We ran PBE+D3 on MgCr2O4 (Fd-3m) and found that its Cr spin moment is 2.33 μ_B. Experiment gives MgCr2O4 (Fd-3m) an ordered moment of 2.63 μB (for Cr, 4.2 K).